Computed values

Ba₃OsN₃ (P6₃/m, no. 176) by DFT-r2SCAN => largest atom-resolved magnetic moment 0.50 Bohr magnetons, magnetisation μ0M 0.00 T, ferromagnetic stabilization energy relative to the lowest competing magnetic order -52 meV per magnetic atom
CaSn2BrCl5 (Amm2) by r2SCAN+rVV10 => net magnetic moment μ 0.00 μB per atom
Ba₄Nb₂O₉ (P3̄m1, no. 164) by DFT-HSE06 => computed VBM–CBM gap 4.49 eV
CaPm₂Al₂O₇ (I4/mmm, no. 139) by DFT-HSE06 (remark: 4f levels left out) => computed minimum vertical gap between the valence and conduction bands 5.27 eV
PaFe4P12 (Im-3) by DFT-HSE06 => computed VBM–CBM gap 1.12 eV
NaCrH₄ (P2₁, no. 4) by DFT-r2SCAN => largest altermagnetic splitting between spin-up and spin-down bands 0.29 eV, mean altermagnetic spin-splitting energy ⟨ΔE⟩ 0.043 eV, energy by which the lowest altermagnetic ordering is favored over its best non-AM competitor 0.7 meV per magnetic atom
Cr₃Ru₃SiP₂ (P6̄2m, no. 189) by DFT-PBE => net magnetic moment μ 0.00 μB per atom
Zr10Pb3Bi5 (P-62m) by DFT-r2SCAN => ΔEf -0.41 eV/atom
HoWN₃ (Pnma, no. 62) by DFT-PBE => ΔEf -0.95 eV/atom
Sr₂FeSnO₅ (Ima2, no. 46) by r2SCAN+U => net magnetic moment μ 0.00 μB per atom
cubic perovskite CsGeCl₃, start: HSE06 by GW (G0W0 from HSE06) => computed VBM–CBM gap 1.90 eV
CuPtF6 (P-1) by DFT-PBE => largest atom-resolved magnetic moment 0.65 Bohr magnetons, magnetisation μ0M 0.11 T, ferromagnetic stabilization energy relative to the lowest competing magnetic order 2 meV per magnetic atom
PdCl₂ (C2/m, no. 12) by DFT-HSE06 => computed VBM–CBM gap 2.24 eV
NaGdRu₄P₄ (P4/mmm, no. 123) by DFT-r2SCAN => mean atomic volume 15.8 Å3/atom
Sc₆CdZnN₂ (Fm3̄m, no. 225) by DFT-r2SCAN => net magnetic moment μ 0.00 μB per atom
BaCu₂S₂ (P3̄m1, no. 164) by DFT-r2SCAN => ΔEf -1.04 eV/atom